Computed values

- cubic scandium iron germanide Sc₄Fe₇Ge₆ (space group Im-3m): r²SCAN magnetic moment 0.49 Bohr magnetons per atom
- tetragonal Ca₂MgCd₂ intermetallic (space group P4/mbm): r²SCAN magnetic moment 0.00 Bohr magnetons per atom